First-principles data

Formula  Space group  Case  Method  Valence-band DOS effective mass md* from HSE06 [m0]
MgZnBe2Te4  Pc  carriers: holes  HSE06 with spin-orbit coupling where it matters, at 300 K  0.50
Tl4In3AlS8  Cc  -  HSE06 with spin-orbit coupling where it matters, at 300 K  0.57